compound & space group & system & functional & remark & workfunction [eV] \\
\hline
tetragonal PtAuSn4 & P4/mmm, #123 & (101) facet, t_film = 7.6 Å & r2SCAN & - & 4.21 \\
CaRhSi & P4/nmm & (101) surface, 14.0 Å film & LDA & - & 4.36 \\
tetragonal Ni4AgAl5 & P4/mmm, #123 & (110) facet, t_film = 8.1 Å & r2SCAN & - & 4.72 \\
hexagonal Ti5In & P-62m, #189 & (10-10) facet, t_film = 8.7 Å & PBEsol & - & 3.24 \\
tetragonal U2N2Te & I4/mmm, #139 & (101) facet, t_film = 3.7 Å & r2SCAN & - & 2.43 \\
TaAu5 & Amm2 & (010) surface, 7.0 Å film & HSEsol & - & 4.88 \\
orthorhombic Au6Sn3Bi & Cmc21, #36 & (010) facet, t_film = 10.8 Å & PBEsol & - & 4.52 \\
Hf2TaSSe5 & Cm & sheet, 1 layer & HSE06+D3(BJ) & doubtful & 4.96 \\
tetragonal Ta5Ru & P4/mmm, #123 & (110) facet, t_film = 6.8 Å & rev-vdW-DF2 & - & 4.92 \\
hexagonal TaFeB & P-62m, #189 & (10-10) facet, t_film = 20.5 Å & HSE06 & doubtful: the cells may be in different spin or electronic states, so their differences needn't come from the stated change & 3.98 \\
WAs2 & Cmc21 & (010) surface, 17.6 Å film & PBEsol & - & 4.86 \\
YNb2B6 & - & thin (10-10)-oriented layer, ~14 Å slab cut parallel to {11-20} of the hexagonal parent structure, with Ta occupying the outermost Nb sites & TM & - & 5.18 \\